First-principles data

Crystal; Space group; Case; Functional; Remark; Result
CdBeSSe; No. 156; (0001)-plane biaxial strain: -1.5%; GW (G₀W₀@PBE); -; calculated band gap 1.83 eV
WGeSi; No. 107; -; DFT-PBEsol; -; elastic Debye temperature 525.9 K
δ-tungsten monocarbide; -; -; DFT-PBE; without LO-TO splitting; highest zone-center phonon 610 cm-1
Os (osmium); No. 194; (0001)-plane biaxial strain: +1.6%; SevenNet-0 (machine-learned potential); -; "energy relative to the unstrained cell 9.449 meV/atom; mean in-plane stress, positive in tension 7.022 GPa"